Calculated properties

Th$_{6}$Sb$_{3}$AsP$_{2}$ in C2/m
functional: r2SCAN+rVV10
DOS at E$_{F}$: 0.39 per eV per atom

La2Rh2Sn in C2/c
functional: r²SCAN
DOS at E$_{F}$: 0.68 per eV per atom

Nb$_{3}$Hf in Cmcm
functional: r²SCAN
DOS at E$_{F}$: 1.20 per eV per atom

Cu$_{2}$Mg$_{7}$Ca$_{3}$ in R$\bar{3}$m
functional: r²SCAN
DOS at E$_{F}$: 0.58 per eV per atom